compound	space group	case	theory	remark	result
Ni at the Cu(001)/TiN(001) coincidence interface	-	solute on an Cu site 3.0 Å from the interface, one per 0.83 nm², 13:9 cell match, 33.7° rotation, TiN strain 1.5% and 1.5%	r²SCAN	not checked against measurements; an idealized interface, with no sites tried inside the TiN	energy of the segregated solute minus that of the solute on a substitutional site in bulk Cu 0.07 eV
α-cristobalite SiO$_2$(101) slab bearing 4.9 single silanols (≡Si-OH) per square nanometer of surface	-	band of the torsion of OH bonded to Si (mixed with the torsion of OH bonded to Ge; one mode per cell) at the reacting site before the step Ge-O-H* + Hf(NMe2)4 → Ge-O-Hf(NMe2)3* + HNMe2 (earlier: GeCl4 binds at O-H and loses Cl as HCl, then H2O replaces the grafted group's Cl with OH, releasing HCl (three times)), 1.6 nm² supercell	r²SCAN+rVV10	less sure, as it couples to atoms that were held	assigned motion's contribution to the vibrational band 69 %
reaction Ru(cod)(CO)3* → Ru(CO)3* + cod* on Ru(0001) precovered with 7.5 NH per nm²	-	1.59 nm² cell, cod: 1,5-cyclooctadiene	harmonic transition-state theory on RPBE//rev-vdW-DF2	the layer has a lower arrangement that the search missed; only an estimate, as no saddle converged; may be too fast, as any rise to the separated fragments isn't counted	log10(reaction probability per collision from the gas) at 300 °C, site blocking by the layer ignored -16.0
polar orthorhombic (Pca21) HfO2 with Ca on 6.25% of the cation sites and compensating vacancies on 3.12% of the O sites	-	clamped to the polar phase's (111) plane at +2% biaxial strain, in its own lowest orientation, one quasi-random Hf30Ca2O62 cell	HSE06 on r²SCAN+rVV10 geometries	not checked against measurements	relative energy (polar Pca2_1 film = 0) 0.0 meV per formula unit
amorphous In-Ga oxide (In:Ga = 1:5)	-	O atom (of a hydroxyl; neighbours Ga at 1.97 Å (which has 5 O), Ga at 2.10 Å (5 O), Ga at 2.23 Å (5 O); H at 0.964 Å; 0.96 Å from the defect) at interstitial H (charge -1; as a hydroxyl; nearest metals Ga at 2.6 Å, Ga at 2.6 Å, Ga at 2.7 Å, Ga at 2.8 Å and Ga at 3.0 Å)	HSE06 on r²SCAN geometries	such values missed their lab check; a learned potential made the glass; metals trap two of the electrons, and in HSE06 such forms are almost never as stable as charge +1; includes a lasting rearrangement of the glass	C_Q(¹⁷O) -7.07 MHz; asymmetry parameter of the nuclear quadrupole interaction 0.53
clean 2×1-reconstructed Si(001) surface	-	band of the Sn-H stretch of SnH bonded to three Si (one mode per cell) at the reacting site after the step AsH3(g) → AsH2* + H* (at the two atoms of one dimer (bare Si and bare Sn)), 2.4 nm² supercell	PBEsol	not checked against measurements; the product may have lower forms	infrared intensity per cell for polarization perpendicular to the surface 28 km/mol
a-In-Ga-O (cation ratio In:Ga = 1:2)	-	O atom (bonded to 2 In and 1 Ga; 2.43 Å from the defect) at an O vacancy holding one H (charge -1; as H on metal; the missing O was bonded to 2 In and 1 Ga; nearest metals In at 1.9 Å, In at 1.9 Å, Ga at 1.9 Å, In at 3.3 Å and Ga at 3.5 Å)	LAK on r²SCAN geometries	such values missed their lab check; a learned potential made the glass; metals trap two of the electrons, and in HSE06 such forms are almost never as stable as charge +1	C_Q(¹⁷O) 4.01 MHz
substitutional Ga at the Si site 3.8 Å below the Co/Si-terminated CoSi$_2$(110) surface	-	-	rev-vdW-DF2	this method missed its lab check on pure metals	formation energy of substitutional Ga at the Si site relative to GaH$_3$(g) − 3/2 H$_2$(g) and Si(s) -0.89 eV
clean C54-TiSi$_2$(001) slab	-	surface Ti atom (bonded to 8 Si, and to F of the adsorbate; 0.2 Å above the adsorbate-free surface's top heavy atom) beside reacted CF (split into C (on Si and Ti) and F (on Ti)), coverage 0.64 × 10¹⁴ cm⁻²	RPBE ΔSCF on r²SCAN+rVV10 geometries	its lab check passed, but had no case like this; the thin slab distorts; the surface is metastable, as it has a lower form; other products may be lower	Ti 2p3/2 BE shift from the substrate signal 1.06 eV
ordered Hf$_{0.5}$Zr$_{0.5}$O$_2$	Pc	La–H complex (La$_\text{Hf}$–H$_\text{i}$), polar orthorhombic phase, alternating Hf/Zr (001) layers, charge state 0	r²SCAN	-	net Bader charge of one oxygen atom located 1.2 Å from the centre of the defect -1.36 e; net Bader charge of one oxygen atom located 2.1 Å from the centre of the defect -1.35 e; net Bader charge of one oxygen atom located 2.3 Å from the centre of the defect -1.33 e; net Bader charge of one oxygen atom located 2.5 Å from the centre of the defect -1.30 e; net Bader charge of one zirconium atom located 2.7 Å from the centre of the defect 2.65 e; net Bader charge of one oxygen atom located 2.8 Å from the centre of the defect -1.31 e
a single Ir adatom on monolayer MoTe2	-	-	r²SCAN+rVV10	this method missed its lab check on metal adatoms	adatom adsorption energy, E$_{ads}$ = E(slab+atom) − E(slab) − E(atom) -3.437 eV
cubic Y$_2$O$_3$	Ia-3	Zr–vacancy complex (Zr$_\text{Y}$–V$_\text{Y}$), charge -1, spin 1/2, on the Y site with 6 O at a mean 2.28 Å and the Y site with 6 O at a mean 2.28 Å, about C1 symmetry, nucleus: O with 4 Y at 2.26 to 2.32 Å, 2.79 Å from the atom with the most spin	DD-PBE0 on HSE06 geometries	this charge is never the stable one	isotropic ¹⁷O HFCC -6.16 MHz; anisotropic ¹⁷O hyperfine coupling constant b (A∥ = a + 2b) -6.79 MHz; nuclear quadrupole coupling constant of ¹⁷O -1.22 MHz; Voronoi spin population of the atom 0.037 electrons